First-principles data

Rb2N2Cl [C2/m] was studied in r2SCAN+rVV10, where its electron mass (at 2° from a) equals 1.3 m_e, its electron mass (along b) equals 3.2 m_e and its electron mass (at 2° from the normal to the ab plane) equals 23 m_e.

Rb2MoAs2O9 [P-1] was studied in r2SCAN, where its electron mass (at 14° from the normal to the ab plane) equals 1.8 m_e and its electron mass (at 8° from b) equals 12 m_e.

CaPS$_4$ [P$\bar{1}$] was studied in r2SCAN+rVV10, where its electron mass (at 21° from [011]) equals 1.0 m_e, its electron mass (at 9° from [110]) equals 2.0 m_e and its electron mass (at 13° from [1−11]) equals 9.1 m_e.

Ag$_2$ZnScF$_7$ [Imm2] was studied in r2SCAN, where its electron mass (along a) equals 0.59 m_e, its electron mass (along c) equals 0.59 m_e and its electron mass (along b) equals 0.60 m_e.

Within r2SCAN, ZnTi(BO$_3$)$_2$ [P2$_1$/c] is found to have an electron mass (at 3° from c) of 6.1 m_e, an electron mass (along b) of 9.5 m_e and an electron mass (at 3° from the normal to the bc plane) of 19 m_e.

Ag$_3$HS$_2$ [R$\bar{3}$m] was studied in r2SCAN, where its electron mass (in the ab plane) equals 0.42 m_e and its electron mass (along c) equals 0.38 m_e.

Within r2SCAN+U, UP2O7 [P1] is found to have an electron mass (at 38° from the normal to the ac plane) of 35 m_e and an electron mass (at 51° from c) of 46 m_e.

Within r2SCAN+U, Li$_3$Cr$_3$TiO$_8$ [R$\bar{3}$m] is found to have an electron mass (in the ab plane) of 2.8 m_e and an electron mass (along c) of 9.8 m_e.